Computed values

formula & case & functional & remark & energy of the equally strained crystal that it was cut from relative to the bulk monoclinic (P21/c) phase without strain [meV per cation] \\
\hline
free-standing (110) slab of tetragonal (P42/nmc) HfO2 with 6 cation layers & Miller indices referred to a 3.6 × 3.6 × 5.2 Å cell, under +3% biaxial strain, clean surfaces, symmetry-constrained & r²SCAN+rVV10 & not checked against measurements & 204.8 \\
unsupported (101) nanosheet comprising 8 cationic layers of orthorhombic Pca21-Hf0.5Zr0.5O2 & polar axis c, Hf and Zr in alternate planes, at -3% biaxial strain, bare, faces named by its polarization as cut & r²SCAN+rVV10 & not checked against measurements & 117.9 \\
unsupported (001) nanosheet comprising 6 cationic layers of orthorhombic Pca21-ZrO2 & c as the polar axis, biaxial strain of +3%, OH⁻/H⁺ adsorbed on the positive/negative polar surfaces, 1 each per 28 Å² & PBEsol on r²SCAN+rVV10 geometries & not checked against measurements & 138.3 \\